{"formula": "Cs2NaFe(CN)6", "sg": "No. 14", "xc": "r²SCAN", "electron effective mass at 20° from the normal to the bc plane [m0]": 17, "effective mass of electrons along the crystallographic b axis [m0]": 45}
{"formula": "TcH2Br6", "sg": "No. 15", "xc": "r2SCAN+rVV10", "electron effective mass me* at 2° from c [m0]": 11, "effective mass of electrons along the crystallographic b axis [m0]": 41}
{"formula": "C6H6ClO2PSn", "sg": "P-1", "xc": "r2SCAN+rVV10", "electron effective mass at 24° from [011] [m0]": 1.6, "electron effective mass at 17° from the normal to the bc plane [m0]": 3.0, "electron effective mass at 13° from [11−1] [m0]": 5.1}
{"formula": "ZnHCl", "sg": "No. 14", "xc": "r2SCAN+rVV10", "electron effective mass me* at 3° from c [m0]": 0.38, "effective mass of electrons along the crystallographic b axis [m0]": 0.43, "electron effective mass at 3° from the normal to the bc plane [m0]": 0.56}
{"formula": "Sc2NpPuO8", "sg": "No. 65", "xc": "r²SCAN", "conduction-band effective mass along c [m0]": 4.7, "effective electron mass in the a direction [m0]": 14, "effective mass of electrons along the crystallographic b axis [m0]": 48}
{"formula": "ZrNbO4F", "sg": "No. 17", "xc": "r²SCAN", "conduction-band effective mass along c [m0]": 0.92, "effective mass of electrons along the crystallographic b axis [m0]": 1.8, "effective electron mass in the a direction [m0]": 43}
{"formula": "Na2FeH2F8", "sg": "No. 12", "xc": "r2SCAN+U", "conduction-band effective mass at 17° from the normal to the (001) plane [m0]": 4.1, "effective mass of electrons along the crystallographic b axis [m0]": 9.8}
{"formula": "K2AgCdCl5", "sg": "No. 36", "xc": "r2SCAN+rVV10", "effective electron mass in the a direction [m0]": 0.39, "effective mass of electrons along the crystallographic b axis [m0]": 0.45, "conduction-band effective mass along c [m0]": 0.49}
{"formula": "C12H16ClN5O2S", "sg": "P-1", "xc": "r2SCAN+rVV10", "electron effective mass at 17° from [110] [m0]": 21}
{"formula": "K2LiCuH4", "sg": "No. 70", "xc": "r²SCAN", "effective electron mass in the a direction [m0]": 0.34, "effective mass of electrons along the crystallographic b axis [m0]": 0.61, "conduction-band effective mass along c [m0]": 0.65}
{"formula": "RbSnPS4", "sg": "P21/m", "xc": "r2SCAN+rVV10", "effective electron mass in the a direction [m0]": 0.54, "effective mass of electrons along the crystallographic b axis [m0]": 0.61, "conduction-band effective mass normal to the (001) plane [m0]": 1.0}
{"formula": "Sr3NbN3", "sg": "No. 176", "xc": "r²SCAN", "effective mass of electrons in the (001) plane [m0]": 5.3, "conduction-band effective mass along c [m0]": 1.5}
{"formula": "KGeSb", "sg": "No. 160", "xc": "r2SCAN+rVV10", "effective mass of electrons in the (001) plane [m0]": 0.22, "conduction-band effective mass along c [m0]": 0.62}
{"formula": "VSbO2Br", "sg": "No. 11", "xc": "r2SCAN+U", "effective mass of electrons along the crystallographic b axis [m0]": 0.72, "electron effective mass at 15° from [10−1] [m0]": 1.1, "effective mass of electrons in the [101] direction [m0]": 3.6}
{"formula": "Sr5SnS6", "sg": "No. 12", "xc": "r2SCAN+rVV10", "effective mass of electrons in the [101] direction [m0]": 0.44, "effective mass of electrons along the crystallographic b axis [m0]": 0.44, "effective mass of electrons in the [10−1] direction [m0]": 0.45}
{"formula": "NdAlO3", "sg": "R-3c", "xc": "r²SCAN", "effective mass of electrons in the (001) plane [m0]": 0.85, "conduction-band effective mass along c [m0]": 0.90}
{"formula": "CsMn2P6O18", "sg": "No. 2", "xc": "r2SCAN+U", "effective mass of electrons in the [011] direction [m0]": 2.4}
{"formula": "CuNi2SbO6", "sg": "No. 146", "xc": "r2SCAN+U", "effective mass of electrons in the (001) plane [m0]": 6.5, "conduction-band effective mass along c [m0]": 26}
{"formula": "ordered Rb0.5Li0.5ReO4", "sg": "No. 12", "xc": "r²SCAN", "effective mass of electrons along the crystallographic b axis [m0]": 3.3, "me* (2° from [100]) [m0]": 4.6, "conduction-band effective mass at 2° from the normal to the (001) plane [m0]": 18}
{"formula": "Dy2W3O12", "sg": "No. 15", "xc": "r²SCAN", "electron effective mass at 6° from the normal to the bc plane [m0]": 1.8, "effective mass of electrons along the crystallographic b axis [m0]": 2.8, "electron effective mass me* at 6° from c [m0]": 5.3}
{"formula": "ordered ZrI1.5Cl1.5", "sg": "No. 189", "xc": "r2SCAN+rVV10", "effective mass of electrons in the (001) plane [m0]": 1.4, "conduction-band effective mass along c [m0]": 46}
{"formula": "Gd5AgS8", "sg": "I-4", "xc": "r²SCAN", "effective mass of electrons in the (001) plane [m0]": 0.84, "conduction-band effective mass along c [m0]": 1.7}
{"formula": "SrCa4Co2N4", "sg": "No. 130", "xc": "r²SCAN", "effective mass of electrons in the (001) plane [m0]": 1.3, "conduction-band effective mass along c [m0]": 2.2}
{"formula": "ZnAl2Te3Se", "sg": "No. 1", "xc": "r2SCAN+rVV10", "effective mass of electrons in the [110] direction [m0]": 0.17, "conduction-band effective mass at 16° from the normal to the (001) plane [m0]": 0.24, "electron effective mass at 16° from [1−10] [m0]": 0.39}